- huntite-type YGa3B4O12: BSE on r²SCAN O K-edge XLD 2.28 Mb, E_CBM − E_peak for the first O K-edge XANES peak (BSE) 1.0 eV
- ZrCe2O6 (No. 164): BSE on r²SCAN O K-edge XLD 1.11 Mb, E_CBM − E_peak for the first O K-edge XANES peak (BSE) 0.6 eV
- Zr2CaBaO6 (No. 107): BSE on r²SCAN O K-edge XLD 1.43 Mb, E_CBM − E_peak for the first O K-edge XANES peak (BSE) 0.2 eV
- Na3Y3(BO3)4 (P63mc): BSE on r²SCAN O K-edge XLD 1.37 Mb, E_CBM − E_peak for the first O K-edge XANES peak (BSE) 0.4 eV
- ferroelectric LiTaO3 (R3c): BSE on r²SCAN O K-edge XLD 0.80 Mb, E_CBM − E_peak for the first O K-edge XANES peak (BSE) 1.1 eV
- MgNaBO3 (No. 15): BSE on r²SCAN O K-edge XLD 4.86 Mb, E_CBM − E_peak for the first O K-edge XANES peak (BSE) 1.7 eV